{"formula": "Bi1 F5", "sg": "C2/c", "xc": "r2SCAN+rVV10", "electron density of states mass [m_e]": 0.93, "effective density of conduction states at 300 K [per cm³]": 2.3e+19, "distance to the next conduction band [eV]": 1.28, "hole mass [m_e]": 21, "hole density of states mass [m_e]": 26, "effective density of valence states at 300 K [per cm³]": 3.3e+21}
{"formula": "Ac5 O12 Ta2", "sg": "C2/m", "xc": "r2SCAN shifted to the HSE06 gap", "refractive index at long wavelengths": 2.08, "electronic permittivity": 4.34, "refractive index at 589 nm": 2.03, "birefringence at long wavelengths": 0.257, "birefringence at 589 nm": 0.138, "onset of direct absorption at 1 per μm [eV]": 1.76}
{"formula": "CsCeSiS4", "sg": "Pnma", "xc": "r2SCAN+rVV10", "volume [Å³/atom]": 27.4}
{"formula": "ZnInAlS4", "sg": "I-4", "xc": "r2SCAN meta-GGA", "field gradient Vzz (S) [×10²¹ V/m²]": -8.63, "field gradient's asymmetry (S)": 0.57, "quadrupole coupling size (S) [MHz]": 14.5, "highest NQR line (S) [MHz]": 7.62}
{"formula": "Cl1 Cs4 P1", "sg": "R-3m", "xc": "r2SCAN+rVV10", "mean Bader basin volume (Cs) [Å³]": 44.0, "mean Bader basin volume (P) [Å³]": 52.3, "mean Bader basin volume (Cl) [Å³]": 40.9}
{"formula": "Co2 Si7 Y3", "sg": "Cmmm", "xc": "r2SCAN meta-GGA", "volume [Å³/atom]": 16.5}
{"formula": "Al1 Cu1 S1 Te1", "sg": "Cc", "xc": "r2SCAN meta-GGA", "elastic constant (C44) [GPa]": 45.3, "elastic constant (C55) [GPa]": 45.8, "elastic constant (C66) [GPa]": 21.5, "elastic constant (C15) [GPa]": -1.8, "elastic constant (C25) [GPa]": 0.8, "elastic constant (C35) [GPa]": -1.7}
{"formula": "LaMg6Ge2", "sg": "P4/mmm", "xc": "r2SCAN meta-GGA", "electrons per atom (filled shells, La 5d)": 2.4, "band centre from the Fermi level (filled shells, La 5d) [eV]": -2.17, "electrons per atom (filled shells, La 4f)": 0.2, "band centre from the Fermi level (filled shells, La 4f) [eV]": -1.46, "electrons per atom (filled shells, Ge 4s)": 1.6, "band centre from the Fermi level (filled shells, Ge 4s) [eV]": -8.62}